compound, space group, case, method, result
monoclinic Sn2Cu5Pd, Pm, -, PBEsol, volume 14.2 Å³ per atom
Zr3Hf2S10, -, "nanosheet, in-plane strain: -2.4%, biaxial", PET-MAD-S 1.6 (machine-learned potential), lowest optical phonon at the zone centre (negative if imaginary) 24.60 cm⁻¹